DFT results

compound; system; theory; remark; result
gaseous TaCl2; name: tantalum dichloride; ωB97M-V without VV10//ωB97X-D3(BJ); a ground state's spin is unsure; total dipole moment 0.00 D
anatase-type TiO2 doped with 1 Ti-site Sr and 2 O-site F per 8 formula units; most stable configuration found, cell and ions fully relaxed, P-42m symmetry, ideal anatase axes (a ≤ b); r2SCAN+rVV10; this method missed its lab check; "wavenumber of the soft transverse optical phonon polarised along a 49 cm^-1; soft-mode wavenumber along b 49 cm^-1; ω_soft (E ∥ c) 259 cm^-1; soft-mode fraction of the ionic dielectric constant along a 0.11; fractional soft-mode contribution to ε_ion along b 0.11; soft-mode fraction of the ionic dielectric constant along c 0.19"